Computed values

- amorphous SiO<sub>2</sub> slab bearing 4.1 OH per square nanometer of surface, band of the Si-O stretch of O bonded to Hf and Si (mixed with the Si-O stretch of OH bonded to Si; antisymmetric Hf-O stretch of O bonded to Hf and Si; the lower in wavenumber of 2 such; one mode per cell) at the reacting site after the step O-H* + O-HfBr3* → (O)2HfBr2* + HBr (earlier: HfBr4 binds at O-H and loses Br as HBr), 1.5 nm² cell: PBEsol (remark: such values missed their lab check in r2SCAN+rVV10; one small patch, and a learned potential made the glass; the product may have lower forms) harmonic vibrational wavenumber ν̃ 965 cm^-1